Calculated properties

Within r2SCAN, MoScBaKO6 (P4/nmm, No. 129) is found to have a theoretical density of 5.16 g/cm³, a decomposition energy (negative if stable) of 32 meV per atom and a cohesive energy of 5.84 eV/atom.